Calculated properties

HSE run on Sc3Zr5N8 in R-3m, As substituting for N (next to 3 Sc and 3 Zr), 1 in 16 finished: ΔE_sub = 4.5 eV
HSE run on Pd5Ag4 in I4/mmm, No. 139, (100) surface plane, 12.6 Å film (remark: doubtful: it includes the strain energy of another functional's geometry) finished: surface energy per unit area = 1.4 J/m2
HISS+SOC run on FrCuO in Cmcm, (100) surface, 6.1 Å film finished: EA = 1.0 eV
r²SCAN run on anti-Th3P4-type Gd4Sb3, Sn_Sb defect, 1 in 12 finished: density of states within about 0.4 eV of the Fermi energy = 0.381 states/eV per atom, spin polarization near the Fermi level = 79.93 %, cell spin magnetic moment = 123 μ_B, largest local spin magnetic moment μ_spin = 7.468 μ_B
r²SCAN run on Nb3IrPt2 in P4/mmm, No. 123, (110) surface plane, 4.0 Å film finished: density of states within about 0.2 eV of the Fermi energy = 1.040 states/eV per atom
PET-OMAD-S (machine-learned potential) run on Ti5WRu4 in P4/mmm, No. 123, Ti_W^{0} defect, 40-atom cell, from the pure elements finished: E_f = -0.1 eV
PBEsol+D3(BJ) run on Sr2Si in Pnma, (110) surface, 6.4 Å film finished: workfunction = 1.0 eV
r²SCAN run on Na2AgTlF6 in R3, No. 146, V_Tl^{0} defect, 40-atom cell, from the pure elements finished: E_f = 4.1 eV
N12 run on CaCu2Al in P63/mmc, No. 194, (10-10) surface plane, 3.6 Å film (remark: doubtful: it includes the strain energy of another functional's geometry) finished: surface energy per unit area = 1.4 J/m2
HSE06+D3 run on ordered Mg0.5Zn0.5Sn2O3 in Cm, No. 8, ultrathin sheet, 2 layers (remark: doubtful) finished: ionisation energy = 5.2 eV
r²SCAN run on Ni5Si2 in Cccm, No. 66 finished: heat of formation = -0.4 eV/atom; vs experiment: Ni5Si2 (P321): formation enthalpy -302 kJ/mol, or -0.447 eV/atom (298 K)
MACE-MPA-0 (machine-learned potential) run on Zr6SnBi2 in P-62m, No. 189 finished: bulk elastic modulus = 102 GPa
PET-MAD-S 1.6 (machine-learned potential) run on Pt2AgCu4 in R3m, No. 160, (11-20) surface plane, 6.7 Å film finished: surface energy per unit area = 1.8 J/m2
GGA-PBEsol run on In4BiTe3 in I4/mmm, neutral Te vacancy (site 2 of 2), 32-atom cell finished: density of states within about 0.4 eV of the Fermi energy = 0.378 states/eV per atom
optB86b-vdW run on RuB in P-6m2, In substituting for Ru, 1 in 18 finished: density of states within about 0.4 eV of the Fermi energy = 0.340 states/eV per atom
r²SCAN run on φ-Mn3Al10, As_Al defect (12-fold site), 1 in 20 (remark: doubtful) finished: ΔE_sub = 0.6 eV
GGA-PBEsol run on In2SnMoO8 in Cmmm, No. 65 finished: vt (polycrystal) = 3.321 km/s, θD from the mean sound velocity = 479.0 K
r²SCAN run on Ba4Sc2TaSnO12 in I4/mmm, No. 139 finished: heat of formation = -3.1 eV/atom
HSE run on Cd3InGaO6 in R3m, No. 160, N_O defect (site 5 of 6), 16.7% N finished: theoretical occupied-unoccupied gap = 0.000 eV, cell spin magnetic moment = 1 μ_B, largest local spin magnetic moment μ_spin = 0.917 μ_B
r²SCAN run on Ca6Ag16N in Im-3m, No. 229, V_Ag^{0} defect (6-fold site), 46-atom cell finished: density of states within about 0.4 eV of the Fermi energy = 0.357 states/eV per atom
HSE12s run on ordered VSnS2.5Se1.5 in Pm, No. 6, Cl_Se defect (site 2 of 3), 1 in 6 finished: cell spin magnetic moment = 5.005 μ_B, largest local spin magnetic moment μ_spin = 1.671 μ_B
HSE run on VPd, (001) surface slab, about 12 Å thick, with Co for the outermost Pd finished: density of states within about 0.2 eV of the Fermi energy = 0.962 states/eV per atom
r²SCAN run on LaCuS2 in R-3m, No. 166 finished: threshold energy for strong absorption (10 per micrometer) = 2.829 eV, reflectance (589 nm) = 18.68 %, n(589 nm) = 2.523, absorption index k at 589 nm = 0.000, n(193 nm) = 2.070, absorption index k at 193 nm = 1.492
TM run on Rb2TlBr3 in Immm, No. 71, (010) surface plane, 10.1 Å film (remark: doubtful: it includes the strain energy of another functional's geometry) finished: surface energy per unit area = 0.1 J/m2